Calculated properties

We ran r²SCAN on Cl_Si substitutional defect at the coincidence-site interface of tetragonal-phase WSi2(110) and Ti-terminated TiN(111) (solute coverage 1 atom per 0.71 nm², 4:9 coincidence cell, 0.2° rotation, TiN strained 1.2% and 0.4%) (remark: not checked against measurements; an idealized interface, with no sites tried inside the TiN; the conductor would break within itself first) and found that its free-surface segregation energy from a substitutional site in bulk WSi2 (negative if bound) (solute on the WSi2 fracture surface) is -5.55 eV.
When S substituting for Si at the coincidence interface of tetragonal WSi2(110) with Si-terminated 3C-SiC(111) (one solute atom per 0.71 nm², matched at 4:9 surface cells, rotated by 0.2°, SiC strained by -1.7% and -2.5%) is calculated with r²SCAN (remark: not checked against measurements; an idealized interface, with no sites tried inside the SiC), the free-surface segregation energy from a substitutional site in bulk WSi2 (negative if bound) (solute on the WSi2 fracture surface) is -3.14 eV.